Relaxed structures from a DFT study of AlEt3 adsorbed on Si(100)-(2×1), with one NH2 and one H on each dimer, and every NH2 on the same side of the row

They can include metastable forms and reference structures, such as a clean host or a free molecule. Learned potentials proposed many of the starting structures, and made any amorphous part.

A slab (AlC6H43N4Si56), relaxed in r2SCAN+rVV10 with the first 32 atoms held:
110
Lattice="10.8715 0 0 0 10.8715 0 0 0 32" pbc="T T F"
H 0.806 0.806 5.006
H 6.239 0.804 5
H 1.912 1.912 5.006
H 7.35 1.914 5
H 3.524 3.524 5.006
H 8.957 3.522 5
H 4.63 4.63 5.006
H 10.068 4.632 5
H 0.804 6.239 5
H 6.242 6.242 5.006
H 7.348 7.348 5.006
H 1.914 7.35 5
H 3.522 8.957 5
H 8.959 8.959 5.006
H 4.632 10.068 5
H 10.066 10.066 5.006
Si 0 0 5.928
Si 5.436 0 5.928
Si 2.718 2.718 5.928
Si 8.154 2.718 5.928
Si 0 5.436 5.928
Si 5.436 5.436 5.928
Si 2.718 8.154 5.928
Si 8.154 8.154 5.928
Si 4.077 1.359 7.287
Si 9.513 1.359 7.287
Si 1.359 4.077 7.287
Si 6.795 4.077 7.287
Si 4.077 6.795 7.287
Si 9.513 6.795 7.287
Si 1.359 9.513 7.287
Si 6.795 9.513 7.287
Si 8.13 0.027 8.646
Si 5.463 2.701 8.643
Si 10.845 2.741 8.644
Si 8.166 5.413 8.645
Si 2.697 5.461 8.645
Si 0.028 8.136 8.641
Si 5.412 8.176 8.646
Si 2.739 10.84 8.64
Si 1.35 1.344 9.908
Si 4.089 4.087 9.921
Si 6.782 6.789 9.93
Si 9.52 9.519 9.915
Si 6.798 1.371 10.085
Si 9.501 4.075 10.081
Si 1.365 6.803 10.082
Si 4.074 9.507 10.086
Si 2.741 2.686 11.194
Si 8.176 8.139 11.215
Si 10.866 0.005 11.254
Si 5.421 5.446 11.279
Si 5.439 0.001 11.467
Si 8.151 2.725 11.505
Si 10.869 5.437 11.457
Si 2.724 8.148 11.502
Si 1.442 3.976 12.634
Si 4.01 1.429 12.721
Si 9.45 6.866 12.724
Si 6.891 9.439 12.669
Si 1.282 9.585 12.732
Si 9.585 1.293 12.76
Si 6.716 4.162 12.761
Si 4.153 6.742 12.802
Si 2.218 0.505 13.94
Si 3.184 4.894 13.922
Si 10.354 8.67 13.938
Si 0.533 2.24 13.953
Si 4.922 3.212 13.965
Si 7.658 5.962 13.964
Si 5.986 7.713 13.984
Si 8.618 10.379 13.965
H 2.592 0.123 15.338
H 10.734 8.277 15.334
H 5.281 2.806 15.351
H 8.07 5.594 15.354
N 2.436 5.239 15.546
H 1.931 6.125 15.483
N 7.996 10.84 15.509
N 0.262 2.831 15.58
N 5.767 8.382 15.573
H 5.147 9.182 15.627
H 1.704 4.525 15.685
H 10.247 3.275 15.785
H 7.438 10.137 15.983
H 5.538 5.706 16.115
H 8.593 0.455 16.162
H 2.649 8.189 16.163
H 5.534 7.741 16.322
H 0.546 2.253 16.36
H 2.905 2.389 16.477
H 5.641 4.312 17.125
C 5.279 5.348 17.124
C 2.695 8.314 17.255
Al 3.304 5.34 17.404
H 3.696 8.693 17.479
H 1.995 9.121 17.497
C 3.061 2.382 17.563
H 4.135 2.24 17.706
H 2.569 1.478 17.945
H 7.134 6.205 17.976
H 1.333 6.802 17.974
C 2.414 7.013 18.018
H 1.478 3.726 18.19
C 2.577 3.679 18.222
C 6.06 6.138 18.185
H 5.691 7.162 18.306
H 2.606 7.182 19.085
H 5.955 5.669 19.167
H 2.817 3.648 19.292

A slab (AlC6H43N4Si56), relaxed in r2SCAN+rVV10 with the first 32 atoms held:
110
Lattice="10.8715 0 0 0 10.8715 0 0 0 32" pbc="T T F"
H 0.806 0.806 5.006
H 6.239 0.804 5
H 1.912 1.912 5.006
H 7.35 1.914 5
H 3.524 3.524 5.006
H 8.957 3.522 5
H 4.63 4.63 5.006
H 10.068 4.632 5
H 0.804 6.239 5
H 6.242 6.242 5.006
H 7.348 7.348 5.006
H 1.914 7.35 5
H 3.522 8.957 5
H 8.959 8.959 5.006
H 4.632 10.068 5
H 10.066 10.066 5.006
Si 0 0 5.928
Si 5.436 0 5.928
Si 2.718 2.718 5.928
Si 8.154 2.718 5.928
Si 0 5.436 5.928
Si 5.436 5.436 5.928
Si 2.718 8.154 5.928
Si 8.154 8.154 5.928
Si 4.077 1.359 7.287
Si 9.513 1.359 7.287
Si 1.359 4.077 7.287
Si 6.795 4.077 7.287
Si 4.077 6.795 7.287
Si 9.513 6.795 7.287
Si 1.359 9.513 7.287
Si 6.795 9.513 7.287
Si 8.132 0.027 8.646
Si 5.464 2.7 8.643
Si 10.843 2.741 8.643
Si 8.167 5.413 8.645
Si 2.698 5.461 8.645
Si 0.027 8.137 8.643
Si 5.413 8.174 8.645
Si 2.739 10.84 8.64
Si 1.347 1.343 9.906
Si 4.089 4.087 9.92
Si 6.783 6.788 9.93
Si 9.52 9.521 9.919
Si 6.8 1.369 10.087
Si 9.499 4.074 10.08
Si 1.366 6.803 10.081
Si 4.075 9.507 10.084
Si 2.735 2.688 11.189
Si 8.171 8.141 11.216
Si 10.867 0.007 11.259
Si 5.426 5.441 11.279
Si 8.153 2.723 11.508
Si 10.868 5.438 11.453
Si 2.727 8.149 11.501
Si 5.442 10.869 11.466
Si 1.439 3.98 12.634
Si 4.009 1.429 12.707
Si 9.451 6.867 12.716
Si 6.889 9.437 12.679
Si 1.287 9.584 12.735
Si 9.588 1.295 12.768
Si 6.72 4.159 12.767
Si 4.161 6.743 12.794
Si 2.224 0.509 13.937
Si 3.192 4.897 13.907
Si 10.355 8.669 13.934
Si 0.543 2.241 13.956
Si 4.917 3.204 13.958
Si 7.667 5.963 13.963
Si 5.985 7.708 13.995
Si 8.62 10.378 13.968
H 2.602 0.154 15.344
H 5.245 2.773 15.345
H 8.105 5.595 15.345
H 10.736 8.275 15.327
H 1.83 6.037 15.431
N 2.464 5.243 15.537
N 7.998 10.83 15.515
N 0.323 2.816 15.598
N 5.741 8.352 15.59
H 5.15 9.174 15.642
H 10.363 3.357 15.802
H 1.846 4.448 15.757
H 5.739 5.574 16.026
H 7.454 10.123 15.998
H 8.585 0.465 16.163
H 5.441 7.701 16.307
H 0.5 2.172 16.358
H 2.936 8.081 16.385
H 5.479 4.206 17.047
C 5.367 5.297 17.024
H 2.817 2.711 17.136
Al 3.433 5.709 17.277
H 0.737 7.217 17.404
C 2.894 7.63 17.391
H 1.128 8.843 17.941
H 7.338 5.652 17.955
C 1.478 7.805 17.959
H 3.594 8.228 17.991
C 6.281 5.898 18.102
C 2.892 2.971 18.2
H 6.216 6.99 18.153
H 1.408 4.546 18.339
H 3.932 2.786 18.481
C 2.494 4.429 18.473
H 2.281 2.242 18.747
H 1.424 7.46 18.994
H 6.004 5.531 19.094
H 2.665 4.656 19.532

A slab (AlC6H43N4Si56), relaxed in r2SCAN+rVV10 with the first 32 atoms held:
110
Lattice="10.8715 0 0 0 10.8715 0 0 0 32" pbc="T T F"
H 0.806 0.806 5.006
H 6.239 0.804 5
H 1.912 1.912 5.006
H 7.35 1.914 5
H 3.524 3.524 5.006
H 8.957 3.522 5
H 4.63 4.63 5.006
H 10.068 4.632 5
H 0.804 6.239 5
H 6.242 6.242 5.006
H 7.348 7.348 5.006
H 1.914 7.35 5
H 3.522 8.957 5
H 8.959 8.959 5.006
H 4.632 10.068 5
H 10.066 10.066 5.006
Si 0 0 5.928
Si 5.436 0 5.928
Si 2.718 2.718 5.928
Si 8.154 2.718 5.928
Si 0 5.436 5.928
Si 5.436 5.436 5.928
Si 2.718 8.154 5.928
Si 8.154 8.154 5.928
Si 4.077 1.359 7.287
Si 9.513 1.359 7.287
Si 1.359 4.077 7.287
Si 6.795 4.077 7.287
Si 4.077 6.795 7.287
Si 9.513 6.795 7.287
Si 1.359 9.513 7.287
Si 6.795 9.513 7.287
Si 8.13 0.027 8.645
Si 5.463 2.699 8.643
Si 10.846 2.741 8.641
Si 8.17 5.413 8.645
Si 2.698 5.46 8.645
Si 0.026 8.136 8.644
Si 5.413 8.175 8.644
Si 2.739 10.842 8.642
Si 1.35 1.349 9.91
Si 4.088 4.084 9.921
Si 6.787 6.792 9.927
Si 9.517 9.521 9.918
Si 6.798 1.367 10.086
Si 9.508 4.076 10.079
Si 1.366 6.802 10.082
Si 4.075 9.504 10.083
Si 2.735 2.692 11.202
Si 8.17 8.144 11.22
Si 10.868 0.006 11.252
Si 5.432 5.441 11.268
Si 8.16 2.722 11.496
Si 0.004 5.437 11.463
Si 2.725 8.147 11.501
Si 5.439 10.865 11.468
Si 4.005 1.419 12.713
Si 1.441 3.978 12.658
Si 6.732 4.158 12.748
Si 9.454 6.87 12.716
Si 6.884 9.436 12.689
Si 1.284 9.588 12.731
Si 9.589 1.294 12.758
Si 4.163 6.734 12.785
Si 2.212 0.51 13.946
Si 4.94 3.194 13.935
Si 3.215 4.883 13.915
Si 10.355 8.672 13.936
Si 0.518 2.245 13.971
Si 7.671 5.959 13.955
Si 5.981 7.695 13.995
Si 8.62 10.383 13.969
H 2.598 0.114 15.337
H 5.292 2.784 15.32
H 8.109 5.588 15.334
H 10.737 8.279 15.33
N 8.004 10.852 15.516
N 0.173 2.824 15.582
N 2.606 5.22 15.6
N 5.723 8.297 15.605
H 1.713 4.725 15.709
H 2.389 6.209 15.718
H 5.086 9.077 15.712
H 10.104 3.118 15.807
H 5.72 5.378 15.983
H 7.434 10.162 15.993
H 8.613 0.454 16.168
H 2.867 2.381 16.313
H 5.559 7.617 16.337
H 0.609 2.368 16.372
H 6.624 3.264 16.979
C 5.523 5.151 17.044
C 3.1 2.697 17.342
Al 3.608 4.63 17.3
H 2.649 7.647 17.332
H 5 1.626 17.374
C 6.611 4.195 17.55
H 7.615 4.628 17.486
H 5.651 6.109 17.571
C 4.071 1.678 17.948
H 2.143 2.639 17.885
H 3.656 0.664 17.981
C 2.909 7.324 18.35
H 1.577 5.63 18.525
H 3.964 7.578 18.493
H 6.448 3.921 18.596
C 2.658 5.826 18.575
H 4.349 1.942 18.972
H 2.336 7.968 19.025
H 2.933 5.575 19.607

A slab (AlC6H43N4Si56), relaxed in r2SCAN+rVV10 with the first 32 atoms held:
110
Lattice="10.8715 0 0 0 10.8715 0 0 0 32" pbc="T T F"
H 0.806 0.806 5.006
H 6.239 0.804 5
H 1.912 1.912 5.006
H 7.35 1.914 5
H 3.524 3.524 5.006
H 8.957 3.522 5
H 4.63 4.63 5.006
H 10.068 4.632 5
H 0.804 6.239 5
H 6.242 6.242 5.006
H 7.348 7.348 5.006
H 1.914 7.35 5
H 3.522 8.957 5
H 8.959 8.959 5.006
H 4.632 10.068 5
H 10.066 10.066 5.006
Si 0 0 5.928
Si 5.436 0 5.928
Si 2.718 2.718 5.928
Si 8.154 2.718 5.928
Si 0 5.436 5.928
Si 5.436 5.436 5.928
Si 2.718 8.154 5.928
Si 8.154 8.154 5.928
Si 4.077 1.359 7.287
Si 9.513 1.359 7.287
Si 1.359 4.077 7.287
Si 6.795 4.077 7.287
Si 4.077 6.795 7.287
Si 9.513 6.795 7.287
Si 1.359 9.513 7.287
Si 6.795 9.513 7.287
Si 8.131 0.026 8.645
Si 5.464 2.7 8.643
Si 10.844 2.742 8.643
Si 8.168 5.413 8.646
Si 2.698 5.461 8.645
Si 0.026 8.137 8.642
Si 5.412 8.174 8.647
Si 2.74 10.839 8.64
Si 1.349 1.343 9.905
Si 4.09 4.087 9.92
Si 6.785 6.79 9.931
Si 9.519 9.521 9.918
Si 6.799 1.367 10.084
Si 9.502 4.074 10.082
Si 1.365 6.804 10.08
Si 4.074 9.506 10.087
Si 2.738 2.686 11.19
Si 8.173 8.144 11.22
Si 10.864 0.01 11.255
Si 5.429 5.44 11.278
Si 8.155 2.715 11.502
Si -0.001 5.44 11.455
Si 2.719 8.15 11.505
Si 5.443 10.868 11.468
Si 1.441 3.978 12.631
Si 4.005 1.422 12.71
Si 9.441 6.857 12.721
Si 6.885 9.434 12.684
Si 1.283 9.594 12.737
Si 9.585 1.29 12.769
Si 6.728 4.155 12.757
Si 4.153 6.737 12.793
Si 2.221 0.512 13.949
Si 4.925 3.201 13.946
Si 3.192 4.888 13.914
Si 10.363 8.653 13.94
Si 0.538 2.245 13.953
Si 7.649 5.963 13.96
Si 5.945 7.719 13.99
Si 8.638 10.344 13.975
H 5.271 2.772 15.331
H 8.097 5.585 15.336
H 10.739 8.277 15.341
H 2.591 0.148 15.351
N 2.473 5.228 15.547
H 1.92 6.084 15.482
N 5.489 8.423 15.493
N 0.301 2.847 15.584
N 8.103 10.588 15.618
H 1.783 4.481 15.725
H 7.418 0.443 15.782
H 10.313 3.346 15.777
H 6.189 9.015 15.927
H 5.657 5.63 15.974
H 5.016 7.862 16.189
H 8.806 10.619 16.344
H 0.506 2.225 16.355
H 2.912 2.497 16.702
H 2.912 7.98 16.912
H 5.676 4.243 17.012
C 5.401 5.305 16.995
Al 3.444 5.472 17.339
H 0.65 6.837 17.368
C 3.061 2.582 17.786
H 7.352 5.982 17.778
C 2.766 7.298 17.765
H 4.127 2.408 17.955
C 6.282 6.056 18.003
H 6.042 7.122 18.052
C 1.276 7.296 18.144
H 2.528 1.738 18.243
H 1.531 4.038 18.27
C 2.626 3.952 18.325
H 0.87 8.299 18.313
H 3.338 7.757 18.582
H 6.141 5.663 19.014
H 1.101 6.718 19.055
H 2.853 4.003 19.397

The free adsorbate (AlC6H15), relaxed in r2SCAN+rVV10:
22
AlC6H15
Al -0.408 -0.133 -0.018
C -0.482 -3.116 0.028
C -1.293 -1.851 0.33
H -1.037 -4.032 0.249
H -0.188 -3.163 -1.023
H 0.441 -3.151 0.612
H -1.62 -1.855 1.379
H -2.235 -1.866 -0.236
C 2.383 0.599 0.356
C 1.437 -0.026 -0.686
H 2.457 -0.016 1.257
H 3.401 0.722 -0.026
H 2.041 1.588 0.674
H 1.458 0.587 -1.596
H 1.816 -1.009 -0.985
C -0.903 2.76 -0.45
C -1.334 1.551 0.392
H 0.174 2.934 -0.384
H -1.131 2.615 -1.509
H -1.399 3.685 -0.141
H -2.419 1.408 0.322
H -1.159 1.769 1.455
